DFT results

We ran ωB97M-V/SMD//B3LYP-D4 on rupture of the Si-N bond of Si(NH2)2F-N(SiH3)2 (cluster model of silicon nitride) in aqueous solution by the anion HO2⁻ with its O-O bond kept (explicit solvation by 3 further H2O, 1 mol dm⁻³ etchant, by an associative mechanism) (remark: this method missed its lab check; probably overstates the barrier, as another protonated group would leave first; ωB97M-V's Si-N barriers are far below those from measured etch rates) and found that its Gibbs free energy barrier at 25 °C (largest rise from the reactants or any preceding minimum) is 76.4 kJ/mol, its base-10 logarithm of the per-bond Eyring rate in s⁻¹ at 25 °C and an etchant concentration of 1 mol L⁻¹ is -0.6 and its log10 of the dilute-limit bimolecular TST rate constant per bond in M⁻¹ s⁻¹ at 25 °C is 5.6.

When aqueous hydrolytic cleavage of the Si-O bond of Si(OSiH3)3-OH (SiO2 cluster model) with NH4⁺ assistance (3 additional explicit H₂O, etchant at 1 mol L⁻¹, alternative pathway (associative) rather than the lowest found) is calculated with LC-ωPBE-D3(BJ)/SMD//B3LYP-D4 (remark: this method missed its lab check), the Gibbs free energy barrier at 25 °C (largest rise from the reactants or any preceding minimum) is 93.7 kJ/mol.

When HF/H3O⁺-mediated Hf–O bond cleavage in Hf(OH)3–OTi(OH)3 in water, a cluster model of doped or mixed HfO2 (pathway via initial coordination of the entering group to the metal, an alternative to the lowest one located, 3 additional explicit waters, preassembled etchant at 1 mol/L) is calculated with ωB97M-V/SMD//B3LYP-D4 (remark: this method missed its lab check; the metal has fewer neighbors than in many solids, so may react far more easily than its film; the metal may hold too few waters; ωB97M-V's barriers on metals are below measured ones; forms with a further bridge, which can be much lower, were left out), the Gibbs free energy barrier at 25 °C (largest rise from the reactants or any preceding minimum) is 74.2 kJ/mol.

We ran LC-ωPBE-D3(BJ)/SMD//B3LYP-D4 on F⁻(aq) with NH4⁺(aq) cleaving the Si-Si bond of SiH2-Si on an edge of a ten-atom silicon cluster capped with H modelling a (100) surface (reactants plus 3 explicit H2O, preformed etchant complex conc. 1 M, associative mechanism) (remark: this method missed its lab check) and found that its Gibbs free energy barrier at 25 °C (largest rise from the reactants or any preceding minimum) is 119.7 kJ/mol and its log10 of the pseudo-first-order Eyring rate constant per bond in s⁻¹ at 25 °C and 1 mol/L preassociated etchant is -8.2.

When the aqueous-phase reaction of H2O with Si(SiH3)F2-SiH3 (Si cluster model) that breaks the Si-Si bond (4 additional explicit water molecules, pure water, associative mechanism) is calculated with ωB97M-V/SMD//B3LYP-D4 (remark: this method missed its lab check), the Gibbs free energy barrier at 25 °C (largest rise from the reactants or any preceding minimum) is 74.0 kJ/mol and the per-bond log10 TST rate (rate in s⁻¹) in water alone at T = 25 °C is -0.2.

When the breaking of the Ge-O bond in a cluster model of SiGe oxide, Ge(OH)3-OSiH3, on reaction with HF in the aqueous phase (explicit solvation by 4 further H2O, 1 mol dm⁻³ etchant, by an associative mechanism) is calculated with r²SCAN-D4/SMD//B3LYP-D4 (remark: this method missed its lab check), the Gibbs free energy barrier at 25 °C (largest rise from the reactants or any preceding minimum) is 30.4 kJ/mol and the base-10 logarithm of the per-bond Eyring rate in s⁻¹ at 25 °C and an etchant concentration of 1 mol L⁻¹ is 7.5.

We ran PBE0-D3(BJ)/SMD//B3LYP-D4 on the Si–H bond-breaking reaction of the model silicon cluster SiH(SiH3)F-H with water in the aqueous phase (3 additional explicit water molecules, pure water, associative mechanism) (remark: this method missed its lab check) and found that its Gibbs free energy barrier at 25 °C (largest rise from the reactants or any preceding minimum) is 60.6 kJ/mol and its per-bond log10 TST rate (rate in s⁻¹) in water alone at T = 25 °C is 2.2.

We ran r²SCAN-D4/SMD//B3LYP-D4 on the reaction in which H2O2 in water oxidizes the silicon–tin bond of the SiGeSn model cluster SiH3-SnH3 (3 additional explicit water molecules, 1 M etchant, single-step oxidation, alternative to the lowest pathway found) (remark: this method missed its lab check) and found that its Gibbs free energy barrier at 25 °C (largest rise from the reactants or any preceding minimum) is 110.4 kJ/mol.